crystal & case & method & remark & result \\
\hline
product complex of the gas-phase ligand exchange Hf(N(CH3)2)3Cp + Al(CH3)3 → Hf(N(CH3)2)2(CH3)Cp + Al(N(CH3)2)(CH3)2 & multiplicity = 1 & ωB97X-D3(BJ) & - & hafnium–nitrogen distance for the bond that the reaction cleaves 2.44 Å; Hf–N Mayer BO (bond cleaved in the reaction) 0.42; aluminum–carbon distance for the bond that the reaction cleaves 4.61 Å; Al–C Mayer BO (bond cleaved in the reaction) 0.00; Hf-C internuclear distance for the bond formed in going from reactants to products 2.29 Å; Mayer bond order for the hafnium–carbon bond established in the course of the reaction 1.12 \\
Fe at the Σ3 (112)[1-10] symmetric tilt grain boundary in bcc Mo & one solute atom per 0.73 nm² & RPBE & only its sign in r2SCAN was checked against measurements & Rice-Wang change in work of separation per solute atom, solute at its most stable site on either fracture surface (negative if embrittling) -0.36 eV \\